BiZnBa₂Sb (space group Cmc2₁) by r2SCAN meta-GGA (remark: doubtful: the gap is so narrow that the bands may be inverted) -> hole effective mass (harmonic mean over directions) 0.203 m₀
CaPb2Br6 (space group C2/m), sheet, 1 layer by DFT-LDA -> hole effective mass (harmonic mean over directions) 1.249 m₀
Sc₂S₂BrI (space group Pmm2) by TASK -> hole effective mass (harmonic mean over directions) 0.554 m₀
AlIn₄P₂Sb₃ (space group C2) by r2SCAN meta-GGA -> hole effective mass (harmonic mean over directions) 0.114 m₀
CdKRbCsF₅ (space group Imm2) by DFT-LDA (remark: doubtful) -> hole effective mass (harmonic mean over directions) 1.862 m₀
BiSb3Se4Cl4 (space group Cm) by DFT-LDA -> hole effective mass (harmonic mean over directions) 0.694 m₀, energy relative to the composition-weighted average of SbSeCl and BiSeCl in their P21/m forms -0.246 meV/atom
lanthanum scandate (LaScO₃) (space group P2₁/m) by GGA-PBEsol (remark: doubtful) -> hole effective mass (harmonic mean over directions) 2.203 m₀
NbSeSI₂ (space group P1̄) by optB88-vdW -> hole effective mass (harmonic mean over directions) 1.452 m₀
Cd2ZnSeTe2 (space group Cm) by DFT-LDA -> hole effective mass (harmonic mean over directions) 0.132 m₀
Al5PAsSb3 (space group Imm2) by vdW-DF2 -> hole effective mass (harmonic mean over directions) 0.237 m₀
ZnCdSe4 (space group P21/c) by DFT-LDA -> hole effective mass (harmonic mean over directions) 0.339 m₀, energy relative to the composition-weighted average of CdSe₂ and ZnSe₂ in their Pa3̄ forms 2.173 meV/atom
chromium disulfide (CrS₂) (space group R3m) by r2SCAN+D3(BJ) -> hole effective mass (harmonic mean over directions) 1.485 m₀
Zn₃HgSSe₃ (space group Cm) by r2SCAN meta-GGA -> hole effective mass (harmonic mean over directions) 0.262 m₀
Sn₂Pb₂MgSe₅ (space group Imm2) by BLYP (remark: doubtful: the gap is so narrow that the bands may be inverted) -> hole effective mass (harmonic mean over directions) 0.209 m₀
GeN₃Br (space group P2₁/m) by GGA-PBEsol -> hole effective mass (harmonic mean over directions) 1.484 m₀, Voigt–Reuss–Hill shear modulus 8.22 GPa, aggregate Young's modulus Y (VRH) 19.95 GPa, highest Gamma-point phonon wavenumber of the calculated cell 2230 cm⁻¹, isotropic Poisson ratio (VRH) 0.213, longitudinal sound velocity vl (polycrystalline) 2.493 km s⁻¹
Pb₄GeSe₅ (space group I4) by r2SCAN meta-GGA -> hole effective mass (harmonic mean over directions) 0.230 m₀
Sn₄Ge₆S₂Te₇Se (space group Pm) by r2SCAN meta-GGA (remark: doubtful: the gap is so narrow that the bands may be inverted) -> hole effective mass (harmonic mean over directions) 0.174 m₀
cesium calcium iodide (CsCaI₃) (space group R3̄c) by HSE06 hybrid DFT (remark: doubtful) -> hole effective mass (harmonic mean over directions) 1.509 m₀
V₂NiCuO₇ (space group Cc) by HSE06 hybrid DFT -> hole effective mass (harmonic mean over directions) 1.958 m₀, max. atomic spin moment ms 1.737 μB, energy relative to the composition-weighted average of Cu₂V₂O₇ and Ni₂V₂O₇ in their C2/c forms 1.478 meV/atom
HfIn₂O₅ (space group Cmcm) by MVS -> hole effective mass (harmonic mean over directions) 1.505 m₀
VCa₂O₄ (space group Pbam) by r2SCAN meta-GGA -> hole effective mass (harmonic mean over directions) 2.814 m₀, max. atomic spin moment ms 0.853 μB
BiSbSTeSe (space group Cm) by SCAN -> hole effective mass (harmonic mean over directions) 0.851 m₀
Ga₄Al₂NP₃As₂ (space group Pm) by mTASK -> hole effective mass (harmonic mean over directions) 0.224 m₀
SnGeSe₂S (space group P2₁) by rev-vdW-DF2 -> hole effective mass (harmonic mean over directions) 0.716 m₀, energy relative to the composition-weighted average of SnGeSe₃ and SnGeS₃ in their P21/c forms 5.982 meV/atom